Simulation summary

[r²SCAN+rVV10] Ba2 O1 Sn1 Sr1 (Imma, no. 74): ΔE_f = -1.67 eV atom⁻¹